Formula  Theory  Vertical offset of Ga above the highest atoms of the clean substrate [Å]  off-centre displacement of the gallium atom [Å]  Nearest Ga–Ni separation [Å]  Atoms-in-molecules (AIM) charge of gallium [e]  Δm_tot of the slab [μB]  Maximum host-atom displacement [Å]
Ga in place of one Ni atom 1.7 Å below the ferromagnetic Ni(100) surface  rev-vdW-DF2  -1.68  0.01  2.47  0.46  -2.4  0.05